First-principles data

| crystal | space group | case | functional | result |
|---|---|---|---|---|
| hexagonal ZnTiO3 | - | +2.4% biaxial strain in the (11-20) plane, other dimensions held | GGA-PBEsol | energy relative to the unstrained cell 13.05 meV/atom; mean in-plane stress, positive in tension 8.793 GPa |
| orthorhombic WMo2Si6 | C222 | -1.6% uniaxial strain along [010] | TPSS | energy relative to the unstrained cell 4.696 meV/atom; uniaxial stress, positive in tension -7.129 GPa |